First-principles data

monoclinic Ni8Zn2Sn (C2/m, No. 12), 119Sn Mössbauer spectrum by r2SCAN => Sn Mössbauer isomer shift with respect to CaSnO3 or SnO2 1.30 mm/s, Sn quadrupole splitting 0.19 mm/s, electric field gradient V_zz at Sn -2.09 ×10²¹ V/m², asymmetry parameter of the electric field gradient at Sn 0.86
La4Co2Sn (Cc), 119Sn Mössbauer spectrum by r2SCAN => Sn Mössbauer isomer shift with respect to CaSnO3 or SnO2 1.88 mm/s, Sn quadrupole splitting -0.53 mm/s, electric field gradient V_zz at Sn 6.26 ×10²¹ V/m², asymmetry parameter of the electric field gradient at Sn 0.35
Na4SnSi2Se6 (C2), 119Sn Mössbauer spectrum by r2SCAN => Sn Mössbauer isomer shift with respect to CaSnO3 or SnO2 4.03 mm/s, Sn quadrupole splitting 0.05 mm/s, electric field gradient V_zz at Sn -0.55 ×10²¹ V/m², asymmetry parameter of the electric field gradient at Sn 0.53
Hf2SnC (R3m), 119Sn Mössbauer spectrum by r2SCAN => Sn Mössbauer isomer shift with respect to CaSnO3 or SnO2 2.05 mm/s, Sn quadrupole splitting 2.38 mm/s, electric field gradient V_zz at Sn -28.7 ×10²¹ V/m², asymmetry parameter of the electric field gradient at Sn 0.00
Tl2SnClF5 (I4mm), 119Sn Mössbauer spectrum by r2SCAN+rVV10 => Sn Mössbauer isomer shift with respect to CaSnO3 or SnO2 -0.05 mm/s, Sn quadrupole splitting 0.07 mm/s, electric field gradient V_zz at Sn -0.87 ×10²¹ V/m², asymmetry parameter of the electric field gradient at Sn 0.00
Sr6CaSn(BO3)6 (R-3), 119Sn Mössbauer spectrum by r2SCAN => Sn Mössbauer isomer shift with respect to CaSnO3 or SnO2 0.04 mm/s, Sn quadrupole splitting -0.22 mm/s, electric field gradient V_zz at Sn 2.62 ×10²¹ V/m², asymmetry parameter of the electric field gradient at Sn 0.00
Bi4SnS7 (Cm), 119Sn Mössbauer spectrum by r2SCAN+rVV10 => Sn Mössbauer isomer shift with respect to CaSnO3 or SnO2 3.68 mm/s, Sn quadrupole splitting 0.20 mm/s, electric field gradient V_zz at Sn -2.45 ×10²¹ V/m², asymmetry parameter of the electric field gradient at Sn 0.11
orthorhombic YNi5Sn2 (Immm, No. 71), 119Sn Mössbauer spectrum by r2SCAN => Sn Mössbauer isomer shift with respect to CaSnO3 or SnO2 1.68 mm/s, Sn quadrupole splitting 0.98 mm/s, electric field gradient V_zz at Sn -11.2 ×10²¹ V/m², asymmetry parameter of the electric field gradient at Sn 0.59
Mg8Ir2Sn (Immm), 119Sn Mössbauer spectrum by r2SCAN => Sn Mössbauer isomer shift with respect to CaSnO3 or SnO2 1.99 mm/s, Sn quadrupole splitting -0.70 mm/s, electric field gradient V_zz at Sn 7.91 ×10²¹ V/m², asymmetry parameter of the electric field gradient at Sn 0.67
tetragonal Ba2Au7Sn (P-4m2, No. 115), 119Sn Mössbauer spectrum by r2SCAN => Sn Mössbauer isomer shift with respect to CaSnO3 or SnO2 2.21 mm/s, Sn quadrupole splitting 1.17 mm/s, electric field gradient V_zz at Sn -14.1 ×10²¹ V/m², asymmetry parameter of the electric field gradient at Sn 0.00
rhombohedral Sr2Al3Sn (R-3m, No. 166), 119Sn Mössbauer spectrum by r2SCAN => Sn Mössbauer isomer shift with respect to CaSnO3 or SnO2 1.94 mm/s, Sn quadrupole splitting -1.27 mm/s, electric field gradient V_zz at Sn 15.3 ×10²¹ V/m², asymmetry parameter of the electric field gradient at Sn 0.00
tetragonal Mg30FeSnO32 (P4/mmm, No. 123), 119Sn Mössbauer spectrum by r2SCAN => Sn Mössbauer isomer shift with respect to CaSnO3 or SnO2 4.21 mm/s, Sn quadrupole splitting 0.00 mm/s
rhombohedral La2Co3Sn (R-3m, No. 166), 119Sn Mössbauer spectrum by r2SCAN => Sn Mössbauer isomer shift with respect to CaSnO3 or SnO2 1.74 mm/s, Sn quadrupole splitting -1.07 mm/s, electric field gradient V_zz at Sn 12.9 ×10²¹ V/m², asymmetry parameter of the electric field gradient at Sn 0.00
tetragonal PtCrSnO6 (P4_2nm, No. 102), 119Sn Mössbauer spectrum by r2SCAN => Sn Mössbauer isomer shift with respect to CaSnO3 or SnO2 0.17 mm/s, Sn quadrupole splitting -0.58 mm/s, electric field gradient V_zz at Sn 6.72 ×10²¹ V/m², asymmetry parameter of the electric field gradient at Sn 0.46
YRhSn (P-62m), 119Sn Mössbauer spectrum by r2SCAN => Sn Mössbauer isomer shift with respect to CaSnO3 or SnO2 1.70 mm/s, Sn quadrupole splitting 0.70 mm/s, electric field gradient V_zz at Sn -8.11 ×10²¹ V/m², asymmetry parameter of the electric field gradient at Sn 0.51
hexagonal EuGaSn (P6_3/mmc, No. 194), 119Sn Mössbauer spectrum by r2SCAN => Sn Mössbauer isomer shift with respect to CaSnO3 or SnO2 1.89 mm/s, Sn quadrupole splitting 0.72 mm/s, electric field gradient V_zz at Sn -8.67 ×10²¹ V/m², asymmetry parameter of the electric field gradient at Sn 0.01
monoclinic Ag2NiSnF8 (P2/m, No. 10), 119Sn Mössbauer spectrum by r2SCAN => Sn Mössbauer isomer shift with respect to CaSnO3 or SnO2 -0.17 mm/s, Sn quadrupole splitting -0.65 mm/s, electric field gradient V_zz at Sn 7.80 ×10²¹ V/m², asymmetry parameter of the electric field gradient at Sn 0.28
orthorhombic Y4InSnN (Cmcm, No. 63), 119Sn Mössbauer spectrum by r2SCAN => Sn Mössbauer isomer shift with respect to CaSnO3 or SnO2 1.73 mm/s, Sn quadrupole splitting 0.45 mm/s, electric field gradient V_zz at Sn -5.42 ×10²¹ V/m², asymmetry parameter of the electric field gradient at Sn 0.00
orthorhombic SrAgZn2Sn (Imm2, No. 44), 119Sn Mössbauer spectrum by r2SCAN => Sn Mössbauer isomer shift with respect to CaSnO3 or SnO2 1.93 mm/s, Sn quadrupole splitting -0.79 mm/s, electric field gradient V_zz at Sn 9.53 ×10²¹ V/m², asymmetry parameter of the electric field gradient at Sn 0.18
rhombohedral Tl2MnSnF6 (R-3, No. 148), 119Sn Mössbauer spectrum by r2SCAN => Sn Mössbauer isomer shift with respect to CaSnO3 or SnO2 4.44 mm/s, Sn quadrupole splitting -0.26 mm/s, electric field gradient V_zz at Sn 3.13 ×10²¹ V/m², asymmetry parameter of the electric field gradient at Sn 0.04
tetragonal tin monoxide, 119Sn Mössbauer spectrum by r2SCAN+rVV10 => Sn Mössbauer isomer shift with respect to CaSnO3 or SnO2 2.67 mm/s, Sn quadrupole splitting 1.56 mm/s, electric field gradient V_zz at Sn -18.9 ×10²¹ V/m², asymmetry parameter of the electric field gradient at Sn 0.00
LiLaNiSn (F-43m), 119Sn Mössbauer spectrum by r2SCAN => Sn Mössbauer isomer shift with respect to CaSnO3 or SnO2 1.68 mm/s, Sn quadrupole splitting 0.00 mm/s
rhombohedral BaZn3Sn3 (R-3m, No. 166), 119Sn Mössbauer spectrum by r2SCAN => Sn Mössbauer isomer shift with respect to CaSnO3 or SnO2 2.39 mm/s, Sn quadrupole splitting 1.47 mm/s, electric field gradient V_zz at Sn -15.6 ×10²¹ V/m², asymmetry parameter of the electric field gradient at Sn 0.96
bct tin (I4/mmm, No. 139), 119Sn Mössbauer spectrum by r2SCAN => Sn Mössbauer isomer shift with respect to CaSnO3 or SnO2 2.88 mm/s, Sn quadrupole splitting -0.11 mm/s, electric field gradient V_zz at Sn 1.38 ×10²¹ V/m², asymmetry parameter of the electric field gradient at Sn 0.00